When Pt2CuAl5 [No. 6] (using the Ni2CuAl5 cell parameters) is calculated with rSCAN, the density of states within about 0.2 eV of the Fermi energy is 0.267 states/eV per atom.

We ran DFT-PBEsol on NiMn [No. 123] and found that its E_form is -0.09 eV atom⁻¹.